Simulation summary

Crystal	Symmetry	Functional	Remark	Energy of mixing from CaMg2Pt2 and CaMg2Pd2 in the I4/mmm structure [meV/atom]
orthorhombic CaMg2PdPt	Cmcm	r2SCAN+SOC	doubtful: it includes the strain energy of another functional's geometry	-1.303